Within r2SCAN+rVV10, AlCu2InTe4 [#82] is found to have an incompressibility of 55 GPa. Cl8NSc5 [#12] was studied in r²SCAN, where its incompressibility equals 38 GPa. Within r²SCAN, Ag2Al7SrY2 [#166] is found to have an incompressibility of 82 GPa. Within r²SCAN, AlAs2LiO7 [#5] is found to have an incompressibility of 121 GPa. Within r²SCAN, Ca3Ga4 [Immm] is found to have an incompressibility of 39 GPa. Within r²SCAN, Mg5Ga5Al2 [C2/m] is found to have an incompressibility of 56 GPa. IrPtRh6 [#123] was studied in r²SCAN, where its incompressibility equals 293 GPa. CaCu2Ga4Y [#38] was studied in r²SCAN, where its incompressibility equals 81 GPa. In the lab, Cu (Fm-3m) shows a bulk modulus of 140 GPa (fcc). Cu [Fm-3m] was studied in r²SCAN, where its incompressibility equals 164 GPa. Within r²SCAN, Ta3NbMo4 [P4/mmm] is found to have an incompressibility of 238 GPa. KCrS2 [R-3m] was studied in r²SCAN, where its incompressibility equals 61 GPa. CsS2Sc [#166] was studied in r2SCAN+rVV10, where its incompressibility equals 53 GPa. Ir2SnZr [#194] was studied in r²SCAN, where its incompressibility equals 202 GPa. Mn2Pd9Ta [#123] was studied in r²SCAN, where its incompressibility equals 176 GPa. AgBa2Zn2 [#38] was studied in r²SCAN, where its incompressibility equals 24 GPa. Within r²SCAN, La3O7Pt [#63] is found to have an incompressibility of 123 GPa.